{"compound": "Sn2S3Te", "space_group": "C2/m", "system": "sheet, 2 layers", "method": "HSE06+D3", "electron affinity (EA) [eV]": 5.08}
{"compound": "Rb2NiCl5", "space_group": "I4mm", "system": "(100) surface, 10.5 Å film", "method": "DFT (LDA)", "electron affinity (EA) [eV]": 5.92}